Simulation summary

Crystal & Case & Method & Remark & Result \\
\hline
bare GaN(10-10) & ordered monolayer of the phosphonic acid C7H9O3P (R-PO(OH)2 → RPO3H* + H*, R = benzyl, H* on a surface anion) & rev-vdW-DF2 & not checked against measurements; a small difference, which magnifies errors; at one density or more, protons moved, so the layer isn't quite the equation's product & reaction energy per added molecule (on going from 2.43 to 3.04 per nm², negative if favourable) -4.9 eV; reaction energy per added molecule (on going from 3.04 to 4.06 per nm², negative if favourable) -1.7 eV \\
pristine Ag(111) & ordered monolayer of the phosphonic acid C11H25O4P (R-PO(OH)2 → RPO3H* + ½ H2, R = 11-hydroxyundecyl) & rev-vdW-DF2 & not checked against measurements; a small difference, which magnifies errors & reaction energy per added molecule (on going from 3.47 to 3.97 per nm², negative if favourable) -2.4 eV; reaction energy per added molecule (on going from 3.97 to 4.63 per nm², negative if favourable) -1.7 eV \\
uncoated rutile-phase SnO$_2$(110) & ordered monolayer of the phosphonic acid C11H25O3P (R-PO(OH)2 → RPO3H* + H*, R = undecyl, H* on a surface anion) & BEEF-vdW on rev-vdW-DF2 geometries & not checked against measurements; sensitive to the slab's thickness; a small difference, which magnifies errors; at one density or more, not every molecule is bonded to the surface; at one density or more, a proton has passed between the heads, so the equation gives their average form & reaction energy per added molecule (on going from 3.11 to 4.66 per nm², negative if favourable) -1.3 eV \\
bare RuAl(110) surface & ordered monolayer of the phosphonic acid C8H19O3P (R-PO(OH)2 → RPO3* + H2, R = octyl) & optB88-vdW on rev-vdW-DF2 geometries & not checked against measurements; r2SCAN+rVV10's magnetism here may be an artefact; a small difference, which magnifies errors; at one density or more, the molecules pull a cation off the surface, and may etch it & reaction energy per added molecule (on going from 3.19 to 3.99 per nm², negative if favourable) 0.6 eV \\
β-Si$_3$N$_4$(0001) (6.0 OH/nm², 6.0 NH/nm²) & ordered monolayer of the silanetriol C6H3F5O3Si (O-H* + R-Si(OH)3 → O-Si(OH)2R* + H2O, R = pentafluorophenyl) & rev-vdW-DF2 & not checked against measurements; the silanes aren't cross-linked; the uncoated surface has a lower, rebuilt form; a small difference, which magnifies errors & reaction energy per added molecule (on going from 2.00 to 4.00 per nm², negative if favourable) -0.4 eV \\
uncoated rutile-phase TiO$_2$(110) & ordered monolayer of the sulfonic acid C4H10O3S (R-SO3H → RSO3* + H*, R = butyl, H* on a surface anion) & r²SCAN+rVV10 on rev-vdW-DF2 geometries & not checked against measurements; sensitive to the slab's thickness; a small difference, which magnifies errors; at one density or more, not every molecule is bonded to the surface; at one density or more, protons moved, so the layer isn't quite the equation's product & reaction energy per added molecule (on going from 3.49 to 5.23 per nm², negative if favourable) -1.0 eV \\
pristine Al(111) & ordered monolayer of the thiol C2H6S (R-SH → RS* + ½ H2, R = ethyl) & BEEF-vdW on rev-vdW-DF2 geometries & not checked against measurements; a thicker slab binds a little more weakly; a small difference, which magnifies errors & reaction energy per added molecule (on going from 3.63 to 4.15 per nm², negative if favourable) -0.8 eV; reaction energy per added molecule (on going from 4.15 to 4.84 per nm², negative if favourable) -1.0 eV \\
bare RuO$_2$(110) surface & ordered monolayer of the carboxylic acid C7H6O2 (R-COOH → RCOO* + H*, R = phenyl, H* on a surface anion) & BEEF-vdW on rev-vdW-DF2 geometries & not checked against measurements; r2SCAN+rVV10's magnetism here may be an artefact; a small difference, which magnifies errors; at one density or more, without spin, though the layer may be magnetic & reaction energy per added molecule (on going from 2.55 to 3.40 per nm², negative if favourable) -1.1 eV \\
clean (0001) facet of α-phase Al$_2$O$_3$ & ordered monolayer of the carboxylic acid C7H5F9O2 (R-COOH → RCOO* + H*, R = 1H,1H,2H,2H-perfluorohexyl, H* on a surface anion) & optB88-vdW on rev-vdW-DF2 geometries & not checked against measurements; a small difference, which magnifies errors; at one density or more, includes a rearrangement of the surface; at one density or more, a surface atom has sunk, which raises the work function, and another form may be as low & reaction energy per added molecule (on going from 2.04 to 2.56 per nm², negative if favourable) -2.3 eV \\
bare (0001) surface of θ-TaN ending in an Ta layer & ordered monolayer of the carboxylic acid C13H26O2 (R-COOH → RCOO* + ½ H2, R = dodecyl) & optB88-vdW on rev-vdW-DF2 geometries & not checked against measurements; the uncoated surface has a lower, rebuilt form; a small difference, which magnifies errors; at one density or more, a carboxylate has bent over, and binds through its carbon too & reaction energy per added molecule (on going from 3.84 to 4.48 per nm², negative if favourable) -4.0 eV; reaction energy per added molecule (on going from 4.48 to 5.38 per nm², negative if favourable) -2.7 eV \\
ZrO$_2$(001) (monoclinic, clean surface) & ordered monolayer of the phosphonic acid C6H7O3P (R-PO(OH)2 → RPO3H* + H*, R = phenyl, H* on a surface anion) & r²SCAN+rVV10 on rev-vdW-DF2 geometries & not checked against measurements; the surface may rebuild to a lower form; a small difference, which magnifies errors; at one density or more, includes a rearrangement of the surface; at one density or more, protons moved, so the layer isn't quite the equation's product & reaction energy per added molecule (on going from 2.48 to 3.73 per nm², negative if favourable) -3.0 eV \\
bare TiC(100) surface & ordered monolayer of the carboxylic acid C7H6O2 (R-COOH → RCOO* + ½ H2, R = phenyl) & optB88-vdW on rev-vdW-DF2 geometries & not checked against measurements; a small difference, which magnifies errors & reaction energy per added molecule (on going from 3.06 to 3.57 per nm², negative if favourable) -1.9 eV; reaction energy per added molecule (on going from 3.57 to 4.29 per nm², negative if favourable) -2.1 eV \\
bare Ta(110) & ordered monolayer of the thiol C12H10S (R-SH → RS* + ½ H2, R = biphenyl-4-yl) & rev-vdW-DF2 & not checked against measurements; a small difference, which magnifies errors & reaction energy per added molecule (on going from 4.35 to 5.21 per nm², negative if favourable) -1.8 eV \\
bare AlN(10-10) & ordered monolayer of the phosphonic acid C6H6F9O3P (R-PO(OH)2 → RPO3H* + H*, R = 1H,1H,2H,2H-perfluorohexyl, H* on a surface anion) & optB88-vdW on rev-vdW-DF2 geometries & not checked against measurements; a small difference, which magnifies errors; at one density or more, protons moved, so the layer isn't quite the equation's product & reaction energy per added molecule (on going from 2.16 to 2.59 per nm², negative if favourable) -6.5 eV; reaction energy per added molecule (on going from 2.59 to 3.24 per nm², negative if favourable) -8.2 eV \\
bare NiAl(110) surface & ordered monolayer of the carboxylic acid C12H24O2 (R-COOH → RCOO* + ½ H2, R = undecyl) & r²SCAN+rVV10 on rev-vdW-DF2 geometries & not checked against measurements; a small difference, which magnifies errors & reaction energy per added molecule (on going from 3.46 to 4.33 per nm², negative if favourable) -2.6 eV \\
bare Cu(100) & ordered monolayer of the alcohol C4H10O (R-OH → RO* + ½ H2, R = butyl) & r²SCAN+rVV10 on rev-vdW-DF2 geometries & not checked against measurements; a small difference, which magnifies errors & reaction energy per added molecule (on going from 3.94 to 4.51 per nm², negative if favourable) -1.0 eV; reaction energy per added molecule (on going from 4.51 to 5.26 per nm², negative if favourable) -1.0 eV \\